Task: estimate the PBEsol + Landauer transport result for Co at the Σ7 (321)[-111] symmetric tilt grain boundary in fcc Ir (substituting for Ir, 3.62 solute atoms per nm²) (remark: the same calculation in r2SCAN missed its lab check on pure metals' clean boundaries; what a magnetic solute adds depends strongly on the functional; may not be converged).
Answer: specific resistance added to the clean boundary's 0.072 fΩ m², specific resistance 0.796 fΩ m², mean electron reflection probability 61.6 % and Landauer conductance per area 0.7744 ×10¹⁵ S/m²

Q: What does LAK + Landauer transport give for Ag substituting for Al at the Σ5 (310)[001] symmetric tilt grain boundary in L12 Al3Sc (0.95 solute atoms per nm²) (remark: the same calculation in r2SCAN missed its lab check on pure metals' clean boundaries; may not be converged)?
A: The specific resistance added to the clean boundary's is 0.070 fΩ m², the specific resistance is 1.88 fΩ m², the mean electron reflection probability is 52.1 % and the Landauer conductance per area is 0.2769 ×10¹⁵ S/m².